Computed values

## NbAu (110) surface (P4/mmm), 8.0 Å film
mBEEF results
electronic DOS in a window of about ±0.2 eV centered on the Fermi energy: 0.939 states/eV per atom

## NbCrTe₅ (001) surface (P2₁/m), 20.1 Å film
HSE06 results
electronic DOS in a window of about ±0.2 eV centered on the Fermi energy: 0.179 states/eV per atom
spin polarization ratio near the Fermi energy: 23.89 %
highest spin moment of any atom: 3.269 Bohr magnetons

## CrRh₂Co (I4/mmm)
r2SCAN results
electronic DOS in a window of about ±0.2 eV centered on the Fermi energy: 0.963 states/eV per atom
average band velocity magnitude at E_F: 3.013 10⁵ m/s
spin polarization ratio near the Fermi energy: -7.26 %
highest spin moment of any atom: 2.838 Bohr magnetons

## Sc₂Co₂Si (010) surface (C2/c), 10.0 Å film
PBEsol results
electronic DOS in a window of about ±0.2 eV centered on the Fermi energy: 0.824 states/eV per atom